Computed values

Calculations on HfSnO4 (space group Pmmm, no. 47) with r2SCAN+rVV10 yield a net magnetic moment μ of 0.00 μB/atom. Calculations on Ba2Ac2CuGa3 (space group Pmm2, no. 25) with r²SCAN yield a net magnetic moment μ of 0.00 μB/atom. Calculations on CsRbPtGe (space group P2_1/m, no. 11) with r2SCAN+rVV10 yield a net magnetic moment μ of 0.00 μB/atom. Calculations on cubic pyrochlore Y2Ge2O7 with r²SCAN yield a net magnetic moment μ of 0.00 μB/atom. Calculations on Dy3Y2Pd2Pb (space group C2/m, no. 12) with r²SCAN (remark: 4f moments left out; the magnetic order is undecided) yield a net magnetic moment μ of 0.07 μB/atom. With r²SCAN, we obtain for CsAlF4 (space group P-62m, no. 189) a net magnetic moment μ of 0.00 μB/atom. Calculations on RbLiSc2O4 (space group R3m, no. 160) with r²SCAN yield a net magnetic moment μ of 0.00 μB/atom. Calculations on LuNiB4 (space group Cmmm) with r²SCAN yield a net magnetic moment μ of 0.00 μB/atom. With r2SCAN+rVV10, we obtain for SrPbSnF6 (space group Aem2) a net magnetic moment μ of 0.00 μB/atom. With GGA-PBE, we obtain for ScS2 (space group Immm, no. 71) a net magnetic moment μ of 0.00 μB/atom. Calculations on Mn18Al24Pb5 (space group P4/mmm) with r²SCAN (remark: the magnetic order is undecided) yield a net magnetic moment μ of 0.00 μB/atom. Calculations on Na2PbZnO4 (space group I-4, no. 82) with r2SCAN+rVV10 yield a net magnetic moment μ of 0.00 μB/atom. Calculations on CaIr2B2 (space group Fddd) with r²SCAN yield a net magnetic moment μ of 0.00 μB/atom. Calculations on LiGaSi2N4 (space group I-4, no. 82) with r²SCAN yield a net magnetic moment μ of 0.00 μB/atom. With r²SCAN, we obtain for AcNi4In (space group Cmmm, no. 65) a net magnetic moment μ of 0.00 μB/atom. With GGA-PBEsol, we obtain for NaBaMgCu (space group P4/nmm, no. 129) a net magnetic moment μ of 0.00 μB/atom. With r2SCAN+U, we obtain for BaGd2NiO5 (space group Immm, no. 71) a net magnetic moment μ of 0.00 μB/atom. Calculations on LaTaO2F4 (space group P2_1/m, no. 11) with r2SCAN+rVV10 yield a net magnetic moment μ of 0.00 μB/atom. With r2SCAN+rVV10, we obtain for CaRuSiH (space group P4/nmm, no. 129) a net magnetic moment μ of 0.00 μB/atom. With r2SCAN+D4, we obtain for MoTeO6 (space group R-3, no. 148) a net magnetic moment μ of 0.00 μB/atom. With GGA-PBE, we obtain for CaAl2Si2 (space group P-3m1) a net magnetic moment μ of 0.00 μB/atom. With r²SCAN, we obtain for CaThN2 (space group I41/amd) a net magnetic moment μ of 0.00 μB/atom. Calculations on Na2GeTeO6 (space group R3) with r²SCAN yield a net magnetic moment μ of 0.00 μB/atom. With GGA-PBEsol, we obtain for CaThSc2Si2 (space group P4/nmm) a net magnetic moment μ of 0.00 μB/atom.